DFT results

- F at the Σ7 (321)[-111] symmetric tilt grain boundary in fcc Cu, substituting on the most compressed Cu site, one solute atom per 0.96 nm²: r2SCAN meta-GGA (remark: this method missed its lab check) energy of the segregated solute minus that of the solute on a substitutional site in bulk Cu -1.05 eV